PET-OMat-S (machine-learned potential) run on iridium (Ir), substitutional Pd impurity, sublattice concentration 1/27 finished: substitution energy E_sub = 0.4 eV
PET-OMat-S (machine-learned potential) run on cubic Be4NiSi (#216), Al-for-Be substitution, sublattice concentration 1/16 finished: substitution energy E_sub = 1.6 eV
DFT-PBEsol run on Y5Si3 (P63/mcm), Ge substituting for Si, 1 in 12 finished: substitution energy E_sub = -0.3 eV
r²SCAN+D3(BJ) run on lithium fluoride (LiF), Cl-for-F substitution, sublattice concentration 1/27 finished: substitution energy E_sub = 3.7 eV
MACE-MPA-0 (machine-learned potential) run on hafnon (hafnium silicate), Bi-for-Hf substitution, sublattice concentration 1/6 finished: substitution energy E_sub = 8.8 eV
DFT-PBE run on tetragonal ditantalum silicide (Ta2Si) (#140), Sc-for-Ta substitution, sublattice concentration 1/16 finished: substitution energy E_sub = 0.0 eV
PBE+D3(BJ) run on orthorhombic SnGeO4 (#31), Sb-for-Sn substitution, sublattice concentration 1/4 (remark: doubtful: it includes the strain energy of another functional's geometry) finished: substitution energy E_sub = 1.6 eV
PBE+D3(BJ) run on monoclinic Si3Se2O4 (#5), B-for-Si substitution (4-fold site), sublattice concentration 1/9 (remark: doubtful: it includes the strain energy of another functional's geometry) finished: substitution energy E_sub = 1.9 eV
WC run on silicon (Si), substitutional B impurity, sublattice concentration 1/54 (remark: doubtful: it includes the strain energy of another functional's geometry) finished: substitution energy E_sub = 0.8 eV
DFT-PBE run on libethenite (HCu2PO5), Cl-for-O substitution (site 2 of 4), sublattice concentration 1/20 (remark: doubtful) finished: substitution energy E_sub = 1.2 eV
MACE-MPA-0 (machine-learned potential) run on cubic beryllium telluride (BeTe) (#216), Bi-for-Te substitution, sublattice concentration 1/16 finished: substitution energy E_sub = 2.3 eV
DFT (LDA) run on Sc5AlN6 (C2/m), C substituting for N (next to 6 Sc), 1 in 12 (remark: doubtful: it includes the strain energy of another functional's geometry) finished: substitution energy E_sub = 4.8 eV
MACE-MPA-0 (machine-learned potential) run on trigonal TiSiC2 (#156), Nb-for-Ti substitution (site 2 of 3), sublattice concentration 1/9 finished: substitution energy E_sub = 0.4 eV
DFT-PBE run on Ge2Si3 (C2/m), Sb substituting for Ge (next to 4 Ge), 1 in 12 finished: substitution energy E_sub = 1.0 eV
DFT (LDA) run on cubic Nb4Co4Sn3Pb (#215), Bi-for-Sn substitution, sublattice concentration 1/6 (remark: doubtful: it includes the strain energy of another functional's geometry) finished: substitution energy E_sub = 1.3 eV
PET-OMat-S (machine-learned potential) run on hexagonal Li2SrHfGe2 (#189), Bi-for-Ge substitution (next to 6 Li), sublattice concentration 1/12 finished: substitution energy E_sub = 0.2 eV
SevenNet-l3i5 (machine-learned potential) run on trigonal MgZnO2 (#156), F-for-O substitution (site 6 of 6), sublattice concentration 1/18 finished: substitution energy E_sub = -0.1 eV
MACE-MPA-0+D3(BJ) (machine-learned potential) run on marcasite-type iron diselenide, Mn-for-Fe substitution, sublattice concentration 1/8 finished: substitution energy E_sub = 0.3 eV
revPBE run on cubic ScLiSn (#216), Zn-for-Li substitution, sublattice concentration 1/8 (remark: doubtful: it includes the strain energy of another functional's geometry) finished: substitution energy E_sub = 0.0 eV
DFT-PBE run on tetragonal MgZn2O3 (#119), Al-for-Mg substitution, -2.4% (001) epitaxial strain, dopant fraction 1/5 (remark: doubtful: it includes the strain energy of another functional's geometry) finished: substitution energy E_sub = -0.8 eV
DFT-PBE run on Cu2ScGaO4 (P-3m1), Hg substituting for Sc, 1 in 4 finished: substitution energy E_sub = 9.4 eV
SevenNet-l3i5 (machine-learned potential) run on hexagonal NbWS2Se2 (#187), I-for-Se substitution, sublattice concentration 1/8 (remark: doubtful: it includes the strain energy of another functional's geometry) finished: substitution energy E_sub = 1.2 eV
MACE-MPA-0 (machine-learned potential) run on GaAl (Pm), Ge substituting for Al (next to 8 Al and 4 Ga), 1 in 16 (remark: doubtful: it relaxed to a cell whose proportions differ from the given one's by over 8%) finished: substitution energy E_sub = 0.3 eV
DFT-PBEsol run on triclinic Ge5Si7 (#1), Sb-for-Ge substitution (site 5 of 5), sublattice concentration 1/10 (remark: doubtful) finished: substitution energy E_sub = 0.9 eV